Calculated properties

[r2SCAN+rVV10//rev-vdW-DF2] cyclo[C(CHCH)CH(O)CHCHCHCH](ads) + O(ads) → cyclo[C(CHC)CH(O)CHCHCHCH](ads) + OH(ads) on Ru(10-15) (remark: the same calculation in rev-vdW-DF2 missed its lab check): activation barrier from the separately adsorbed reactants = 1.43 eV
[RPBE//rev-vdW-DF2] reaction Mo(N(CH3)2)2* + O* → Mo(CH3NCH2)(N(CH3)2)* + OH* on Mo(110): activation barrier from the separately adsorbed reactants = 1.73 eV